Within vdW-DF3-opt2, the (110) monoclinic Pt2CoGe4 surface (space group C2/m) (d_slab = 9.5 Å) is found to have a DOS within ~0.2 eV of EF of 0.431 states/eV per atom.

A silicon-for-cobalt substitution (Si_Co) in CoPdO2 delafossite (1-in-7 replacement) was studied in r2SCAN meta-GGA, where its a-axis length equals 2.815 Å, its lattice constant c equals 17.84 Å, its ⟨d⟩ from the doped site to its 6 NNs equals 1.795 Å and its volumetric strain based on volume per atom equals -0.261 %.

A phosphorus-for-boron substitution (P_B) in hexagonal TaTi2B6 (space group P6/mmm) (1-in-18 replacement) was studied in PET-OMAD-S (machine-learned potential), where its ΔE_sub equals 2.62 eV.

Zn substituting for Al (site 1 of 4) in Co5Cu2Al7 (space group P4/mmm) (14.3% Zn) was studied in HSE06 hybrid DFT, where its DOS within ~0.4 eV of EF equals 0.207 states/eV per atom.

A neutral Hf vacancy (site 1 of 2) in MgHf4S8 (space group C2/m) (26-atom cell, from the pure elements) was studied in r2SCAN+SOC (remark: doubtful: it includes the strain energy of another functional's geometry), where its formation enthalpy equals 3.21 eV.

Within WC, a chlorine-for-boron substitution (Cl_B) in AlB2-type scandium diboride (1-in-16 replacement) (remark: doubtful: it includes the strain energy of another functional's geometry) is found to have a ΔE_sub of 2.76 eV.

Within HSEsol, a manganese-for-molybdenum substitution (Mn_Mo) in tetragonal Pt3Mo (space group P4/mmm) (1-in-9 replacement) is found to have a DOS within ~0.4 eV of EF of 0.543 states/eV per atom, a spin polarization ratio near the Fermi energy of 1.97 %, a total spin magnetic moment of the cell of 4.249 μB and a highest spin moment of any atom of 4.234 μB.

Within HSE06+D3(BJ), TaSnS4 (space group P21/m) is found to have a theoretical band gap Eg of 0.00 eV.

Within HSE06 hybrid DFT, a neutral selenium-on-sulfur antisite defect (Se_S) (site 2 of 2) in monoclinic Mg3S2Se (space group Cc) (vs. pure elements, 72 atoms/cell) (remark: doubtful: it includes the strain energy of another functional's geometry) is found to have a formation enthalpy of 0.28 eV.

A neutral carbon-on-nitrogen antisite defect (C_N) in a sheet of CuC4N2H4Cl2 (26-site supercell) was studied in HSE12, where its ionization potential equals 7.29 eV.

Within PET-OMat-S (machine-learned potential), a gallium-for-silicon substitution (Ga_Si) (4-fold site) in tetragonal CuPd4Sr2Si3 (space group P-4m2) (1-in-12 replacement) is found to have a ΔE_sub of -0.19 eV.

the (110) tetragonal Al5Ni4Ru surface (space group P4/mmm) (d_slab = 6.2 Å) was studied in HSE06 hybrid DFT, where its electron work function equals 4.81 eV.

An iridium-for-silicon substitution (Ir_Si) in ringwoodite (magnesium orthosilicate) (1-in-4 replacement) was studied in r2SCAN+rVV10, where its total spin magnetic moment of the cell equals 1 μB and its highest spin moment of any atom equals 0.505 μB.

A neutral Cd-on-Zn antisite (site 2 of 2) in Mg3CdZn2S6 (space group Cm) (36-atom cell, from the pure elements) was studied in DFT (PBEsol), where its formation enthalpy equals 0.33 eV.

Within r2SCAN+SOC, a bismuth-for-indium substitution (Bi_In) in cubic InCo4Se8 (space group F-43m) (1-in-4 replacement) (remark: doubtful: it includes the strain energy of another functional's geometry) is found to have a ΔE_sub of 1.59 eV.

Within HSE06 hybrid DFT, the (10-10) trigonal Bi2CeLi3 surface (space group P-3m1) (d_slab = 12.1 Å) (remark: doubtful: it includes the strain energy of another functional's geometry) is found to have an E_surf of 0.88 J m⁻².

monoclinic Y3CaLi2S6 (space group C2/m) was studied in PET-OMat-S (machine-learned potential), where its incompressibility equals 57 GPa.

Within HISS, a neutral strontium vacancy (V_Sr) in monoclinic TaLaSr2O6 (space group P21/c) (40-site supercell) (remark: doubtful) is found to have a theoretical maximum gap around the Fermi energy of 3.240 eV.

the (111) cubic Al2Y6O surface (space group Fm-3m) (d_slab = 16.4 Å) was studied in HISS, where its electron work function equals 3.62 eV.

The (100) surface of Ag2AlBO4 (space group I-4) (4.8 Å film) was studied in r2SCAN+rVV10, where its theoretical band gap Eg equals 2.02 eV.

Within r2SCAN meta-GGA, the (11-20) surface of Li4SrBi2 (space group R-3m) (7.2 Å film) is found to have an ionization potential of 4.05 eV.

A neutral oxygen vacancy (V_O) in trigonal Ti6NO2 (space group P-31m) (27-site supercell) was studied in PBEsol+DMFT, where its largest screened d-shell local moment in the paramagnetic phase equals 0.118 μB and its maximum instantaneous local moment of a d shell equals 1.606 μB.

Within HSE06 hybrid DFT, the (101) tetragonal RuYSb2 surface (space group P4/nmm) (d_slab = 11.8 Å) (remark: doubtful: it includes the strain energy of another functional's geometry) is found to have an E_surf of 1.03 J m⁻².

Within r2SCAN meta-GGA, an arsenic-for-titanium substitution (As_Ti) in tetragonal Au2Ti (space group I4/mmm) (1-in-9 replacement) (remark: doubtful: it includes the strain energy of another functional's geometry) is found to have a ΔE_sub of 2.57 eV.

Within r2SCAN meta-GGA, the (001) orthorhombic InCa3N3 surface (space group Cmcm) (d_slab = 10.0 Å) is found to have a theoretical minimum direct band gap of 0.584 eV.

Within r2SCAN meta-GGA, a platinum-for-palladium substitution (Pt_Pd) (next to 8 Au and 4 Pd) in tetragonal BiAu4Pd3 (space group I4/mmm) (1-in-15 replacement) is found to have a ΔE_sub of 0.37 eV.

monoclinic Ga3AlIn2P4As2 (space group C2) was studied in GFN1-xTB (tight binding), where its incompressibility equals 68 GPa.

Zr substituting for Sc in Sc2CuAl (space group P4/mmm) (12.5% Zr) was studied in HSE06 hybrid DFT, where its DOS within ~0.4 eV of EF equals 0.500 states/eV per atom.

Within HSE06 hybrid DFT, LuScCF2 (space group C2/m) is found to have an incompressibility of 77 GPa.

Within r2SCAN meta-GGA, cubic CuCo3Mo4Nb4Ti4 (space group P-43m) is found to have a DOS within ~0.4 eV of EF of 0.741 states/eV per atom.

Within mBEEF, a chlorine-for-selenium substitution (Cl_Se) in hexagonal CoTi3Zr3Se2 (space group P-62m) (x_Cl = 16.7%) is found to have a DOS within ~0.4 eV of EF of 0.745 states/eV per atom.

Within DFT (PBEsol), the (10-10) surface of CaCu2Si (space group P63/mmc) (3.5 Å film) (remark: doubtful) is found to have a DOS within ~0.2 eV of EF of 0.380 states/eV per atom.